Simulation summary

[ωB97X-D3(BJ)] gaseous Si(SiH3)Cl2⁻, singlet, anion of: dichloro(silyl)silicon: central Si partial charge (Hirshfeld) = -0.14 e, Hirshfeld charge of the silyl group = -0.27 e, Hirshfeld charge per Cl atom = -0.29 e
[ωB97X-D3(BJ)] gaseous SiCl(OSiH3), name: chloro(siloxo)silicon: central Si partial charge (Hirshfeld) = 0.33 e, q_Hirshfeld(Cl) = -0.15 e, Hirshfeld charge on the siloxo ligand = -0.17 e
[ωB97X-D3(BJ)] gaseous SiMe2(OSiH3)⁺, singlet, cation of: dimethyl(siloxo)silicon: central Si partial charge (Hirshfeld) = 0.76 e, Hirshfeld charge per methyl ligand = 0.10 e, Hirshfeld charge on the siloxo ligand = 0.03 e
[ωB97X-D3(BJ)] gaseous SiMe(SiH3), name: methyl(silyl)silicon: central Si partial charge (Hirshfeld) = 0.16 e, methyl ligand charge (Hirshfeld) = -0.09 e, Hirshfeld charge of the silyl group = -0.07 e
[ωB97X-D3(BJ)] gaseous SiMe2(SiMe3), name: dimethyl(trimethylsilyl)silicon: central Si partial charge (Hirshfeld) = 0.16 e, Hirshfeld charge per methyl ligand = -0.09 e, Hirshfeld charge on the trimethylsilyl ligand = 0.01 e, Hirshfeld spin population on the central Si atom = 0.73, Hirshfeld spin population of each methyl group bound to the central atom = 0.07, Hirshfeld spin population on the trimethylsilyl ligand = 0.12
[ωB97X-D3(BJ)] gaseous Si(SiH3)⁺, singlet, cation of: (silyl)silicon: central Si partial charge (Hirshfeld) = 0.75 e, Hirshfeld charge of the silyl group = 0.25 e
[ωB97X-D3(BJ)] gaseous Si(SiMe3)Cl3⁻, doublet, anion of: trichloro(trimethylsilyl)silane: central Si partial charge (Hirshfeld) = 0.07 e, Hirshfeld charge on the trimethylsilyl ligand = -0.18 e, Hirshfeld q_min(Cl) = -0.33 e, maximum Hirshfeld partial charge among the Cl atoms = -0.23 e, Hirshfeld spin population on the central Si atom = 0.56, Hirshfeld spin population on the trimethylsilyl ligand = 0.07
[ωB97X-D3(BJ)] gaseous Si(SiCl3)Cl2⁻, singlet, anion of: dichloro(trichlorosilyl)silicon: central Si partial charge (Hirshfeld) = -0.10 e, Hirshfeld charge on the trichlorosilyl ligand = -0.38 e, Hirshfeld charge on each terminal Cl atom bonded to the central Si = -0.26 e